Formula	Space group	Case	Method	Remark	Result
ZrN (zirconium mononitride)	-	film, in (10-10) orientation,, thickness ~8 Å, Mo replacing the outermost Zr atoms	vdW-DF-C09	-	mean density of states in a window of roughly ±0.2 eV centred on EF 0.607 states/eV per atom; spin polarization around the Fermi energy 2.60 %; max. atomic spin moment ms 0.399 Bohr magnetons
BiSbSTe2	R3m, no. 160	atomically thin sheet, 3L	PBE+D3(BJ)	doubtful: the gap is so narrow that the bands may be crossed or inverted	calculated lowest direct band-gap energy E_dir 0.042 eV
TiMoSe4	P-6m2, no. 187	neutral V_Se center (next to 3 Ti), 24-atom supercell, referenced to the pure elements	PBE+D3(BJ)	-	E_f 1.8 eV
Ca2Zn2S3Se(11-20)	P3m1, no. 156	film 10.4 angstroms in thickness	DFT-r2SCAN	doubtful: it includes the strain energy of another functional's geometry	specific surface energy 0.3 J/m²
Ga2TeSe	R3m, no. 160	atomically thin sheet, 4L	rVV10	doubtful	ionization energy 4.5 eV
Ba2SnO4 (dibarium stannate)	-	film, in (001) orientation,, thickness ~13 Å, Sr replacing the outermost Ba atoms	DFT-PBEsol	-	ionization energy 4.5 eV
Pt3Pd3GeSi2	P31m, no. 157	neutral Si_Pd center, 27-atom supercell, referenced to the pure elements	PET-OMAD-S (machine-learned potential)	-	E_f 1.2 eV
Ga2Al2N3P	Cm	neutral N-on-P antisite, 32-atom cell, from the pure elements	PET-MAD-S 1.6 (machine-learned potential)	-	E_f -2.5 eV
Ti3S5Se	-	neutral V_Ti center (next to 5 S and 1 Se) in a sheet, 27-atom supercell, referenced to the pure elements	RPBE	doubtful: it includes the strain energy of another functional's geometry	E_f 5.5 eV
CaHfO2F2(11-20)	R3m, no. 160	film 7.3 angstroms in thickness	SevenNet-l3i5 (machine-learned potential)	-	specific surface energy 0.4 J/m²
HfPtGe2(100)	Pmn2_1, no. 31	film 3.9 angstroms in thickness	DFT-PBE	doubtful	mean density of states in a window of roughly ±0.2 eV centred on EF 0.426 states/eV per atom
GaAlN2	P3m1, no. 156	neutral Cu_i center, referenced to the elemental phases, 32 atoms per supercell, biaxial ε∥ = +2% in (0001)	DFT-r2SCAN	-	E_f 6.2 eV
Ga2Al2P3As	R3m	(11-20) surface, 7.9 Å film	DFT-PBE	-	calculated Eg 1.3 eV
TiGeSi	C2/c	(001) surface, 4.3 Å film	DFT-PBEsol	-	WF 4.0 eV
tetragonal lead monoxide	-	atomically thin sheet, 2L	revPBE	-	electron affinity (EA) 2.0 eV
WGe2 (tungsten digermanide)	I4/mmm, no. 139	-	rVV10	-	mean density of states in a window of roughly ±0.2 eV centred on EF 0.275 states/eV per atom; Fermi-surface average of vF 4.523 10⁵ m/s
cubic strontium disilicide(001)	-	film 6.5 angstroms in thickness	DFT-r2SCAN	-	WF 3.4 eV
In2GaAs2Sb(11-20)	P3m1, no. 156	film 8.6 angstroms in thickness	PBE+D4	doubtful: it includes the strain energy of another functional's geometry	specific surface energy 0.5 J/m²
Ta3TiC4	C2/m	S substituting for C (next to 5 Ta and 1 Ti), 12.5% S	DFT-PBEsol	-	length of lattice vector a 10.52 Å; unit-cell edge length b 3.183 Å; c 5.494 Å; ⟨dNN⟩ (dopant site, 6-fold coordination) 2.426 Å; volume change per atom 5.503 %
HfNi3	P6_3/mmc, no. 194	-	RPBE	-	calculated Eg 0.0 eV
CdZnSSe	P3m1	(11-20) surface, 6.1 Å film	DFT-PBE	-	ionization energy 5.9 eV
Bi2OSe2(100)	P4/nmm, no. 129	film 4.0 angstroms in thickness	HSE06@PBE	-	electron affinity (EA) 4.2 eV
Ga3AlAs3Sb(010)	Cm, no. 8	film 4.1 angstroms in thickness	MACE-MPA-0 (machine-learned potential)	-	specific surface energy 0.5 J/m²
Co5Pt(001)	P2/m, no. 10	film 6.1 angstroms in thickness	MEAM (force field)	-	specific surface energy 1.8 J/m²